DFT results

CsAg2Hg2F7 [#139] by r²SCAN => absorption of a small sphere in water (400 to 700 nm) 2.2 μm²/μm³, absorption of a small sphere in water (700 to 1350 nm) 0.56 μm²/μm³
ScTi3Ru4 [Pmmm] by r²SCAN => absorption of a small sphere in water (400 to 700 nm) 7.5 μm²/μm³, absorption of a small sphere in water (700 to 1350 nm) 3.5 μm²/μm³
L12 LaPd3 [Pm-3m] by r²SCAN => absorption of a small sphere in water (400 to 700 nm) 8.3 μm²/μm³, absorption of a small sphere in water (700 to 1350 nm) 6.9 μm²/μm³
La3Ag3Au2 [#189] by r²SCAN => absorption of a small sphere in water (400 to 700 nm) 27 μm²/μm³, absorption of a small sphere in water (700 to 1350 nm) 7.0 μm²/μm³
HfNiCuZn [#216] by r²SCAN => absorption of a small sphere in water (400 to 700 nm) 20 μm²/μm³, absorption of a small sphere in water (700 to 1350 nm) 6.9 μm²/μm³
Ca2Pd4GeSb3 [#115] by r²SCAN => absorption of a small sphere in water (400 to 700 nm) 31 μm²/μm³, absorption of a small sphere in water (700 to 1350 nm) 5.4 μm²/μm³
half-Heusler MgNiBi [#216] by r²SCAN => absorption of a small sphere in water (400 to 700 nm) 12 μm²/μm³, absorption of a small sphere in water (700 to 1350 nm) 12 μm²/μm³
LaYAl2 [#38] by r²SCAN => absorption of a small sphere in water (400 to 700 nm) 19 μm²/μm³, absorption of a small sphere in water (700 to 1350 nm) 6.4 μm²/μm³